Within r²SCAN+rVV10, the reaction OH* + toluidine → C7H8N* + H2O (toluidine = p-toluidine) on methylated amorphous SiO2 (a model of SiOCH), with 2.8 Si-CH3 and 1.4 OH per nm² (1.45 nm² cell) (remark: one patch of a glass that a learned potential made; the slab may have a lower form) is found to have a H–O separation at the saddle point for the bond that forms of 1.22 angstrom, a Si–N separation at the saddle point for the bond that forms of 1.84 angstrom, a d_TS(N–H) of the bond cleaved in the reaction of 1.29 angstrom, a d_TS(Si–O) of the bond cleaved in the reaction of 1.95 angstrom, a lower bound on the saddle-point imaginary frequency of 1118 cm⁻¹ and a ΔZPE‡ relative to the separated reactants of -0.03 eV.
Within PBEsol ΔSCF on r²SCAN+rVV10 geometries, a surface W atom (bonded to 10 W, and to C of the adsorbate; level with the adsorbate-free surface's top heavy atom; one of 2 alike) beside reacted GaMe3 (split into CH3Ga (on W) and 2 × CH3 (on W)) on bare (110)-oriented tungsten surface (surface concentration Γ = 0.88 nm⁻²) (remark: its lab check passed, but had no case like this; other products may be lower) is found to have a BE(W 4f7/2) relative to the Fermi edge with single-line experimental calibration of 31.22 eV and a W 4f7/2 core-level shift with respect to the substrate line of -0.17 eV.
A C atom (bonded to 2 C and O, and to Si of the surface) of intact adsorbed acetylacetone (enol) on bare C54-TiSi2(001) (coverage 0.64 per nm²) was studied in RPBE ΔSCF on r²SCAN+rVV10 geometries (remark: not checked against measurements; the thin slab distorts; the surface is metastable, as it has a lower form), where its core-level C 1s binding-energy shift (relative to C bonded to O and 2 C in gaseous Hacac, 1.31, 1.38 and 1.49 Å from its heavy neighbours, after adding the adsorbate-free surface's work function) equals -2.95 eV.
Within DFT (r2SCAN), O_i-H_i in β-trisilicon tetranitride (charge state +1) (remark: such values missed their lab check; the frozen core may make Si's shifts 10 to 20% too large) is found to have a Si 2p XPS binding energy shift from the pristine host (initial-state approximation, one atom 2.4 Å away from the defect center) of 1.10 eV, a Si 2p XPS binding energy shift from the pristine host (initial-state approximation, one atom 2.6 Å away from the defect center) of 0.94 eV, a Si 2p XPS binding energy shift from the pristine host (initial-state approximation, one atom 2.8 Å away from the defect center) of 0.56 eV, a Si 2p XPS binding energy shift from the pristine host (initial-state approximation, one atom 2.9 Å away from the defect center) of 0.52 eV and a Si 2p XPS binding energy shift from the pristine host (initial-state approximation, one atom 3.0 Å away from the defect center) of 0.95 eV.
Within harmonic transition-state theory on r²SCAN+rVV10//rev-vdW-DF2, the HCOOH + Br → HCOO + HBr reaction with all species adsorbed on Mo(321) (remark: the same calculation in rev-vdW-DF2 missed its lab check on barriers) is found to have a log10(k_f/s⁻¹) at 200 °C, per site at unit coverages of -2.8, a log10(k_f/s⁻¹) at 300 °C, per site at unit coverages of 0.1, a log10(k_f/s⁻¹) at 400 °C, per site at unit coverages of 2.2 and a common logarithm of the rate constant of the back reaction in s⁻¹ per site, at 300 °C and unit coverages of 11.6.
The initial uptake of tetrakis(dimethylamido)molybdenum with no inhibitor on adsorbate-free TiN(100) paired with non-crystalline SiO2 bearing 4.1 OH per square nanometre (precursor supplied at 10 Pa) was studied in transition-state theory on rev-vdW-DF2//r²SCAN+rVV10 (no better than guessing on published processes) (remark: this method missed its lab check on sticking probabilities; first steps on ideal surfaces, not a film's selectivity; one patch of a glass that a learned potential made; the slab has a lower form; this approach missed its lab check on selectivity; uptake on SiO2 may be too high; uptake on TiN(100) may be too high), where its log₁₀ of the uptake selectivity ratio, TiN(100) over SiO2, at 150 °C equals 0.0, its log₁₀ of the uptake selectivity ratio, TiN(100) over SiO2, at 250 °C equals 0.0 and its log₁₀ of the uptake selectivity ratio, TiN(100) over SiO2, at 350 °C equals 0.0.
An O atom (neighbours Ga at 1.82 Å (which has 4 O), Ga at 1.84 Å (5 O), Ga at 1.90 Å (4 O); 2.58 Å from the defect) at interstitial H (charge -1; as H on metal; nearest metals Ga at 1.6 Å, Ga at 2.5 Å, Ga at 2.8 Å, Ga at 3.0 Å and Ga at 3.3 Å) in amorphous gallium zinc oxide with an atomic Ga:Zn ratio of 5:1 was studied in LAK on r²SCAN geometries (remark: such values missed their lab check; a learned potential made the glass; usually not the lowest form at this charge), where its C_Q(¹⁷O) equals 5.14 MHz and its asymmetry parameter η of the electric field gradient tensor equals 0.34.
Within r²SCAN+rVV10, polar Pca2₁ HfO2 containing Er on 6.25% of cation sites together with compensating O-site vacancies on 1.56% of O sites ((111) layer biaxially strained by +2%, one Hf30Er2O63 quasirandom cell, no configurational averaging) (remark: not checked against measurements) is found to have an average low-frequency dielectric constant at constant strain of 23.9, a static relative permittivity ε_r along the film normal at constant strain of 22.2, an average ion-clamped dielectric constant ε_∞ of 4.66, an ε_aa(0) at fixed strain, a being the long axis of 20.0, an ε_22(0), electronic plus ionic, at fixed strain of 25.2 and an ε_cc(0) at fixed strain, c being the polar axis of 26.6.
atomic F adsorbed on Al-terminated γ-TiAl(110) (cell cross-section 1.37 nm^2) was studied in r²SCAN+rVV10//rev-vdW-DF2 (remark: not checked against measurements; the surface itself rearranges; at best metastable in rev-vdW-DF2; lies above a mixture of thinner and denser layers in rev-vdW-DF2; may be far too high, as forms that rebuild the surface were set aside; the slab's lower magnetic state isn't used), where its mean energy of formation per adsorbate from F2(g) at 21.2 per nm² equals -4.67 eV.
Within RPBE-D3//r²SCAN+rVV10, CO adsorbed on bare β-Ga2O3(010) (coverage 0.73 per nm², intact) (remark: the surface is metastable, as it has a lower form; a bond of the surface opens) is found to have an adsorption energy (negative if bound) of -1.21 eV.
Within ωB97M-V//r²SCAN+rVV10, H2 adsorbed on a full inhibitor layer of trimethoxy(propyl)silane (bound by Si(nPr)(OMe)3 + H* → SiC5H13O2* + CH4O; 1.6 per nm²) on amorphous Ta2O5 with 4.7 OH per nm² (1.27 nm² cell) (remark: r2SCAN+rVV10 missed its lab check on layers' densities and losses; one patch of a glass that a learned potential made; the slab has a lower form) is found to have an adsorption energy for molecular (undissociated) adsorption, negative if favorable of -0.08 eV.
solid Ba(C2H12B2N)2(dme) (C2H12B2N has SMILES [BH3-][N+]([BH3-])(C)C) (molecules joined by long bonds, space group P21/c, 4 formula units per primitive cell) was studied in PBE0-D4//rev-vdW-DF2 (remark: the same calculation in rev-vdW-DF2 missed its lab check on differences between like compounds), where its sublimation energy excluding zero-point and thermal contributions equals 166.9 kJ/mol, its heat of sublimation at 298 K (approximated as static energy − 2RT) equals 161.9 kJ/mol and its D4 dispersion correction to the static sublimation energy equals 120.8 kJ/mol.
Within r²SCAN-D4//ωB97X-D3(BJ), the electron-induced dipolar dissociation of gaseous Ta(O)H into H⁻ and TaO⁺ (remark: not checked against measurements; a ground state's spin is unsure) is found to have an E_th (thermochemical, 0 K) of 9.85 eV.
pentamolybdenum trisilicide(100) surface (space group I4/mcm) (outer planes as cut: Mo2/Mo2Si2/Mo2/Si2 at depths of 0.0/0.7/1.5/2.4 Å, axes: 9.7 × 9.7 × 4.9 Å) was studied in optB88-vdW//rev-vdW-DF2 (remark: not checked against measurements), where its γ_surf (at mid-range chemical potentials) equals 2.93 J m⁻².
gallium-doped anatase TiO2 (16 f.u. cell, 3 Ti → Ga, 1 additional Ga inserted interstitially) (minimum-energy configuration among those examined, symmetry P1, at zero applied stress, ideal anatase axes ordered a ≤ b) was studied in DFT (PBEsol) (remark: not checked against measurements), where its cell length a equals 3.807 angstrom, its b-axis length equals 3.820 angstrom, its c equals 9.494 angstrom, its volume per formula unit equals 34.51 Å3 and its largest absolute difference between a cell angle and 90° equals 0.1 °.
intermetallic Pd2Zn (space group Pnma) was studied in rev-vdW-DF2 (remark: not checked against measurements; counts from a falsely ferromagnetic state of an element), where its ΔE_f equals -0.46 eV/atom.
Within LAK on r²SCAN geometries, an O atom (bonded to 2 In and 2 Zn; 3.84 Å from the defect) at interstitial H (charge -1; as a hydroxyl; nearest metals Zn at 2.4 Å, Zn at 2.5 Å, Ga at 2.5 Å, Zn at 2.9 Å and Zn at 3.1 Å) in a-InGaZnO4 cooled at a rate of 270 × 10¹² K/s (remark: such values missed their lab check; a learned potential made the glass; metals trap two of the electrons, and in HSE06 such forms are almost never as stable as charge +1) is found to have a C_Q(¹⁷O) of -3.37 MHz.
the gas-phase reaction Sn(tBu)4 → SnH(tBu)3 + Me2C=CH2 was studied in PBE0-D3(BJ), where its magnitude of the imaginary frequency at the transition state equals 1112 cm⁻¹, its C-H distance of the breaking bond at the TS equals 1.607 angstrom, its Sn-C distance of the breaking bond at the TS equals 2.715 angstrom and its TS Sn-H bond distance (bond being made) equals 1.903 angstrom.
Within ωB97M-V//ωB97X-D3(BJ), the gas-phase dissociative ionization e⁻ + Ru(CO)3(PMe3) → Ru(CO)2(PMe3) + CO⁺ + 2 e⁻ (remark: not checked against measurements) is found to have an E_th (thermochemical, 0 K) of 15.96 eV.
the coincidence interface of Cu(111) with Ta-terminated rock-salt TaN(111) (13:9 coincidence cell, rotation angle 13.9°, TaN strained by -2.3% and -2.3%) was studied in r²SCAN+rVV10 (remark: the same calculation in r2SCAN missed its lab check; an idealized interface; the partner has distorted), where its interfacial work of adhesion equals 4.71 J m⁻².
interstitial H near the interface of amorphous HfO2 on amorphous Al2O3 (0.8 Å into the amorphous Al2O3 from interface 2, bonded to 1 O at charge +1, bonded to 2 Hf at charge -1) was studied in HISS (remark: one site in one model; a metastable level in HSE06; the H stays a proton, with its electrons on the stack's own atoms; a charge may be bound only by the small cell; its depth differs with its charge; the same calculation in HSE06 missed its lab check), where its (+1/0) charge transition level above the a-HfO2 VBM equals 5.51 eV.
a lone Cu adatom on the Ge-alloyed Ta(110) surface, with Ge in 25% of top-layer sites was studied in transition-state theory on PBEsol with r²SCAN+rVV10's prefactor (remark: not checked against measurements; the clean slab's structure differs between functionals; the added element's arrangement is assumed), where its single-path hopping rate in the most favorable direction at 25 °C equals 8300 s⁻¹, its single-path hopping rate in the most favorable direction at 100 °C equals 460000 s⁻¹, its single-path hopping rate in the most favorable direction at 250 °C equals 4.4e+07 s⁻¹ and its single-path hopping rate in the most favorable direction at 400 °C equals 5.5e+08 s⁻¹.
Within transition-state theory on optB88-vdW//r²SCAN+rVV10, the reaction Zr(NMe2)4 → Zr(NMe2)3* + NMe2* (Zr(NMe2)4 = tetrakis(dimethylamido)zirconium) at a full inhibitor layer of bis(dimethylamino)dimethylsilane (bound by SiMe2(NMe2)2 + H* → SiC4H12N* + C2H7N; 2.3 per nm²) on monoclinic ZrO2(-111), hydroxylated (4.5 bridging OH per nm²) (1.33 nm² supercell, gas pressure 10 Pa) (remark: not checked against measurements; from a constrained structure, not a true saddle; the reference layer relaxed to a lower form; with estimated vibrations) is found to have a log10 of the rate constant from the adsorbed state in s⁻¹ at 250 °C of -47.3.
The etch step PF3(g) → F (on 1 Hf) + PF2 (on 2 Hf and 1 O) (PF3 breaking its P-F bond) on pristine monoclinic HfO2(-111) (1.31 nm^2 surface supercell) was studied in HSE06-D3(BJ)//r²SCAN+rVV10 (remark: not checked against measurements; the path starts from an adduct; the saddle covers only a later part of the step), where its activation energy from the adsorbed state equals 0.04 eV, its transition state energy with respect to the separated reactants equals -1.33 eV and its effective activation energy E_a,eff (largest uphill climb from any state to a later one) equals 0.04 eV.